trigonal In$_2$GaAl$_3$Se$_3$S$_3$ [#157] by rVV10 => bulk modulus K 31 GPa
orthorhombic TaZr$_2$Mn [#71] by PBEsol => bulk modulus K 147 GPa
Mg4CoNiO6 [C2/m] by MACE-MPA-0 (machine-learned potential) => bulk modulus K 170 GPa
rhombohedral LiAgTaNbO$_6$ [#146] by PBEsol => bulk modulus K 131 GPa
triclinic Ga$_2$AsPSe$_6$Te$_2$ [#1] by PBEsol => bulk modulus K 23 GPa
rhombohedral CsRbK$_2$BeAs$_2$ [#160] by PBEsol => bulk modulus K 16 GPa
orthorhombic Ta$_2$VB$_4$ [#71] by PET-OMAD-S (machine-learned potential) => bulk modulus K 267 GPa
tetragonal Sr$_2$Pt$_2$GaGe [#99] by PBEsol => bulk modulus K 45 GPa
orthorhombic Mg$_2$HgSTe$_2$ [#44] by PBEsol => bulk modulus K 43 GPa
tetragonal YVIr$_2$Al [#119] by PBEsol => bulk modulus K 170 GPa
rhombohedral In$_3$Ga$_2$As$_4$Sb [#160] by PET-OMAD-S (machine-learned potential) => bulk modulus K 52 GPa
tetragonal Ag$_2$CuSn [#123] by PET-OMat-S (machine-learned potential) => bulk modulus K 80 GPa
cubic NbTiMo$_2$ [#216] by PBEsol => bulk modulus K 210 GPa
Z-phase TaCrN [P4/nmm] by LDA => bulk modulus K 344 GPa
RbSrBiBr6 [P312] by HSE06 => bulk modulus K 10 GPa
HfIr2Si2 [I4/mmm] by PET-OMat-S (machine-learned potential) => bulk modulus K 207 GPa
Sr2CuGa3 [P-6m2] by SevenNet-0 (machine-learned potential) => bulk modulus K 35 GPa
Y2AuZnSi2 [P-6m2] by SevenNet-0 (machine-learned potential) => bulk modulus K 90 GPa
trigonal BaSrAl$_4$O$_8$ [#162] by PBEsol => bulk modulus K 103 GPa
NaMgBO3 [P-1] by PBEsol => bulk modulus K 88 GPa
CuAgCdGeS2Te2 [C2] by PET-OMat-S (machine-learned potential) => bulk modulus K 48 GPa
orthorhombic SrAg$_2$SiS$_4$ [#23] by PBEsol => bulk modulus K 55 GPa
hexagonal Ca$_2$Cu$_2$PAs [#187] by MACE-MPA-0 (machine-learned potential) => bulk modulus K 69 GPa
cubic Co$_4$AlSi$_3$ [#229] by PET-OMat-S (machine-learned potential) => bulk modulus K 190 GPa
TaW5Li4 [Cmmm] by PBEsol => bulk modulus K 74 GPa
CdGaAsS [R3m] by PET-OMAD-S+D3(BJ) (machine-learned potential) => bulk modulus K 67 GPa
orthorhombic ZrV$_2$C [#63] by PET-OMat-S (machine-learned potential) => bulk modulus K 192 GPa
triclinic K$_2$Sb$_2$SSe$_3$ [#1] by GAM => bulk modulus K 12 GPa
rhombohedral Pb$_2$Sc$_2$STe$_4$ [#160] by rVV10 => bulk modulus K 30 GPa
trigonal In$_5$GaAs$_3$P$_3$ [#156] by PET-MAD-S 1.6 (machine-learned potential) => bulk modulus K 61 GPa
rhombohedral Sn$_7$S$_2$Se$_2$Te$_3$ [#166] by PET-OMat-S (machine-learned potential) => bulk modulus K 46 GPa
tetragonal Ca$_2$PdInN [#123] by PET-OMat-S (machine-learned potential) => bulk modulus K 66 GPa